We ran DFT-HSE06 on Mg on Ga's site next to Zn on Ga's site in wurtzite GaN [P63mc] (charge -1, spin 1/2, about C1 symmetry, nucleus: N with 3 Ga at 1.92 to 1.94 Å and 1 Zn at 2.01 Å, 3.15 Å from the atom with the most spin) and found that its PAW-sphere p spin population of the atom is 0.092 electrons.

We ran LAK on r2SCAN geometries on an O atom (bonded to 2 In and 2 Zn; 3.64 Å from the defect) at interstitial H (charge -1; as a hydroxyl; nearest metals Zn at 2.3 Å, In at 2.5 Å, Zn at 2.5 Å, Zn at 2.7 Å and In at 3.0 Å) in a-InZnO (In:Zn = 1:1) (remark: such values missed their lab check; a learned potential made the glass; it may ionize in a larger cell; metals trap two of the electrons, and in HSE06 such forms are almost never as stable as charge +1; includes a lasting rearrangement of the glass) and found that its ¹⁷O quadrupole coupling constant (C_Q) is -1.02 MHz.

We ran DFT-r2SCAN on BAs (F-43m) with Cd on 3.12% of the B sites (1.1×10²¹ cm⁻³) (periodic array of neutral dopants, at the undoped r2SCAN lattice, no spin-orbit coupling) (remark: the same calculation in HSE06 missed its lab check; the mass is rough, as the band is strongly mixed) and found that its hole optical effective mass is 0.389 m_e and its bare free-carrier plasmon energy is 2.01 eV.

We ran r2SCAN+rVV10 on the etch step *OH + *OH → *O + H2O(g) (H2O forming from OH and a neighbouring OH; once the site has reacted with 2 HCl) on clean IrO2(110) surface (1.20 nm² cell) and found that its oxygen-hydrogen distance in the transition-state geometry, for the bond that forms is 1.32 angstrom, its O-H separation at the saddle point (bond broken in the reaction) is 1.20 angstrom, its O-Ir distance at the transition state, a bond that the reaction breaks, shorter of two is 2.07 angstrom, its O-Ir interatomic distance at the saddle point, longer of two bonds the reaction breaks is 3.19 angstrom and its ν_imag of the transition state (lower bound) is 1414 cm⁻¹.

When an N vacancy with added H and F near the interface of Al2O3 on GaN(0001) (1.5 Å into the GaN from interface 1, the Ga face, (0001), of GaN against Al2O3) is calculated with DFT-HSE06 (remark: one site in one model; includes a wider rearrangement of the stack; an unsure charge correction; not checked against measurements), the E_b relative to isolated H and F atoms (positive if bound), charge state q = -3 before and after binding is 7.54 eV.

When gaseous pyridine is calculated with binary-encounter-Bethe (BEB) theory on G0W0 levels//ωB97X-D3(BJ) (remark: not checked against measurements), the total electron ionization cross section at 10 eV is 0.0440 Å², the total electron ionization cross section at 12 eV is 0.718 Å², the total electron ionization cross section at 15 eV is 2.00 Å², the total electron ionization cross section at 20 eV is 4.73 Å², the total electron ionization cross section at 30 eV is 8.92 Å² and the total electron ionization cross section at 50 eV is 12.5 Å².

We ran ωB97M-V/SMD//B3LYP-D4 on the first intermediate in the aqueous cleavage of the Si-N bond of SiF3-NHSi(CH3)3 (a cluster model of SiCN) by OH⁻ (3 further explicit waters, etchant at 1 mol/L, associative path; at this point: adduct) and found that its Wiberg bond index of the Si–N bond to the leaving group is 0.75, its q_IAO(central Si) is 1.94 e, its IAO charge on the leaving N is -1.17 e and its Wiberg index of the Si–O bond just formed is 0.68.

We ran PW6B95-D3(BJ)//ωB97X-D3(BJ) on the protonolysis reaction Ta(CH3)3Cl2(g) + CH3CH2OH(g) → Ta(CH3CH2O)(CH3)2Cl2(g) + CH4(g) (remark: the same calculation in ωB97M-V missed its lab check on transition metals' reaction enthalpies) and found that its Δ_rH(298 K) is -181.3 kJ mol⁻¹.

When an O atom (of a hydroxyl; neighbours Zn at 1.96 Å (which has 4 O), Ga at 2.12 Å (5 O), In at 2.52 Å (6 O); H at 0.961 Å; 0.96 Å from the defect) at interstitial H (charge -1; as a hydroxyl; nearest metals Ga at 2.4 Å, Zn at 2.4 Å, Ga at 2.5 Å, Ga at 2.5 Å and In at 2.8 Å) in amorphous indium gallium zinc oxide with an atomic ratio of In:Ga:Zn = 1:4:1 is calculated with r2SCAN ΔSCF (remark: a learned potential made the glass; metals trap two of the electrons, and in HSE06 such forms are almost never as stable as charge +1; without the cell's charged background, about 0.2 eV higher per unit of positive charge), the ΔBE(O 1s) relative to the O mean in the defect-free film is 0.41 eV.

We ran PBEsol ΔSCF on r2SCAN+rVV10 geometries on a C atom (bonded to 2 H, N and C; one of 4 alike) of intact adsorbed Hf(NEtMe)4 on amorphous Al2O3 surface with OH at an areal density of 7.2 nm⁻² (coverage 0.45 per nm²) (remark: its lab check passed, but had no case like this; one small patch, and a learned potential made the glass; the surface is metastable, as it has a lower form; at best metastable, as a reacted form is lower) and found that its C 1s BE (vs. E_vac of the adsorbate-free surface, one-point calibration to experiment) is 290.55 eV.

We ran PBEsol on r2SCAN+rVV10 geometries on a free-standing (101) film of 6 cation layers cut from tetragonal (P42/nmc) ZrO2 (indexed on a 3.6 × 3.6 × 5.2 Å cell, bare, doped with 1 Mg for Zr and 1 O vacancy per 45 Å² cell, dopants in the outermost cation layer) (remark: not checked against measurements) and found that its E_sol, Mg from rock-salt MgO, monoclinic ZrO2 given off is 0.149 eV per Mg and its ΔE_vac(doped) − ΔE_vac(undoped) with ΔE_vac taken as dopant-side face minus far face is -0.24 eV.

We ran DD-PBE0 on HSE06 geometries on the Au_Si-Fe_i associate in elemental silicon (charge -1, spin 2, about Cs symmetry, nucleus: Si with 4 Si at 2.34 to 2.41 Å and 1 Fe at 2.57 Å, 2.57 Å from the atom with the most spin) (remark: the ground state is unsure) and found that its Voronoi spin population of the atom is 0.040 electrons.